Calculated properties

formula & space group & system & functional & remark & defect formation enthalpy ΔHf [eV] \\
\hline
tetragonal LiZn2GaSe4 & I-42m, No. 121 & neutral gallium-on-lithium antisite, 40-atom cell, from the pure elements & GGA-PBEsol & - & 3.10 \\
La3Ru2Sn7 & P2/m & neutral La interstitial, 24-atom cell, from the pure elements & PET-OMat-S (machine-learned potential) & - & 2.22 \\
TaNb2WS8 & Imm2 & neutral W-on-Nb antisite, 24-atom cell, from the pure elements & PET-OMat-S (machine-learned potential) & doubtful: it includes the strain energy of another functional's geometry & 0.45 \\
Li2UN2 & P-3m1 & neutral U vacancy, 30-atom cell, from the pure elements & SCAN+rVV10 & doubtful: it includes the strain energy of another functional's geometry & 0.04 \\
hexagonal Mg14YSn & P-6m2, No. 187 & neutral magnesium monovacancy (next to 10 Mg and 2 Y), 32-atom cell, from the pure elements & r²SCAN & - & 1.26 \\
orthorhombic Ru2PtAl3 & Cmmm, No. 65 & neutral aluminum monovacancy (14-fold site), 24-atom cell, from the pure elements & SOGGA & doubtful: it includes the strain energy of another functional's geometry & 4.79 \\
tetragonal FeRh4AuGa2 & P4/mmm, No. 123 & neutral iron-on-gallium antisite (next to 4 Fe and 8 Rh), 32-atom cell, from the pure elements & r²SCAN & doubtful: it relaxed to a cell whose proportions differ from the given one's by over 8% & 1.12 \\
trigonal Ba3Mn2WO9 & P-3m1, No. 164 & neutral lithium interstitial, 30-atom cell, from the pure elements & r²SCAN+rVV10 & doubtful: it includes the strain energy of another functional's geometry & 0.37 \\
MgCd2SnO4 & Amm2 & neutral Cd-on-Mg antisite, 32-atom cell, from the pure elements & LDA & doubtful: it includes the strain energy of another functional's geometry & 3.20 \\
SrIr4Zn8 & C2/m & neutral N interstitial, 26-atom cell, from the pure elements & r²SCAN & - & 1.35 \\
monoclinic Zr3Co8Ni & Cm, No. 8 & neutral cobalt monovacancy (site 3 of 4), 36-atom cell, from the pure elements & BEEF-vdW & doubtful: it includes the strain energy of another functional's geometry & 1.84 \\
tetragonal ordered Mg0.25Zn0.75O & I4/mmm, No. 139 & neutral magnesium monovacancy, 40-atom cell, from the pure elements & HSE & doubtful: it includes the strain energy of another functional's geometry & 8.93 \\
rhombohedral In2GaP3 & R3, No. 146 & neutral phosphorus monovacancy (site 1 of 4), 24-atom cell, from the pure elements & r²SCAN & doubtful & 2.43 \\
tetragonal LaHfRh2 & P4/mmm, No. 123 & neutral hafnium monovacancy, 32-atom cell, from the pure elements & PET-OMat-S (machine-learned potential) & - & 3.55 \\
BaCaZnS3 & Cmcm & neutral S interstitial, 36-atom cell, from the pure elements & GGA-PBEsol & - & 1.26 \\
orthorhombic ordered ZnSe0.75Te0.25 & Pmm2, No. 25 & neutral tellurium monovacancy, 32-atom cell, from the pure elements & rVV10 & - & 1.63 \\
triclinic Sb2SeTe2 & P-1, No. 2 & neutral antimony monovacancy (next to 1 Se and 5 Te), 30-atom cell, from the pure elements & PET-OMat-S+D3(BJ) (machine-learned potential) & - & 1.33 \\
MgGeP2 & P-4m2 & neutral P-on-Ge antisite, 32-atom cell, from the pure elements & PBEsol+D3(BJ) & doubtful: it includes the strain energy of another functional's geometry & 0.97 \\
SrZn2GeSi & I4mm & neutral Ge-on-Si antisite, 25-atom cell, from the pure elements & SevenNet-l3i5 (machine-learned potential) & - & -0.17 \\
tetragonal Ca2Pd4AgSb3 & P-4m2, No. 115 & neutral silver-on-palladium antisite (site 3 of 3), 30-atom cell, from the pure elements & r²SCAN & - & 0.94 \\
trigonal RuCu8Al3 & P3m1, No. 156 & neutral aluminum-on-copper antisite (site 2 of 8), 36-atom cell, from the pure elements & r²SCAN & - & -0.51 \\
tetragonal ZrNbGa & P4/nmm, No. 129 & neutral niobium monovacancy, 24-atom cell, from the pure elements & r²SCAN+D3(BJ)-ATM+SOC & - & 2.59 \\
Ca2Zn3Ga4Si & P-4m2 & neutral Zn vacancy (5-fold site), 30-atom cell, from the pure elements & GAM & doubtful: it includes the strain energy of another functional's geometry & 0.10 \\
monoclinic NaZnSO4F & C2/c, No. 15 & neutral sulfur monovacancy, 32-atom cell, from the pure elements & HSE & doubtful: it includes the strain energy of another functional's geometry & 15.09 \\
tetragonal MgAg2TiSe4 & I-4, No. 82 & neutral silver-on-titanium antisite, 32-atom cell, from the pure elements & GGA-PBEsol & - & 4.32 \\
KLaIn2Cl6 & R3 & neutral H interstitial, 30-atom cell, from the pure elements & SevenNet-l3i5 (machine-learned potential) & - & 0.85 \\
cubic ZrNbCo4 & F-43m, No. 216 & neutral zirconium-on-cobalt antisite, 24-atom cell, from the pure elements & HSE & doubtful: it includes the strain energy of another functional's geometry & 0.98 \\
orthorhombic Ga3BNP3 & Amm2, No. 38 & neutral gallium monovacancy (next to 1 N), 32-atom cell, from the pure elements & vdW-DF3-opt2 & doubtful: it includes the strain energy of another functional's geometry & 3.14 \\
In6P2As3Sb & P3m1 & neutral In vacancy (site 4 of 6), 36-atom cell, from the pure elements & HSE & doubtful: it includes the strain energy of another functional's geometry & -0.10 \\
monoclinic Sn4GeSi7 & Cm, No. 8 & neutral tin monovacancy (site 4 of 4), 36-atom cell, from the pure elements & MS-B86bl & doubtful: it includes the strain energy of another functional's geometry & 0.53 \\
trigonal ordered SnS1.25Te0.75 & P3m1, No. 156 & neutral tin monovacancy (site 1 of 4), 36-atom cell, from the pure elements & rVV10 & - & 3.62 \\
MoVS4 & - & neutral vanadium-on-molybdenum antisite in a sheet, 36-atom cell, from the pure elements & WC & doubtful: it includes the strain energy of another functional's geometry & 0.08 \\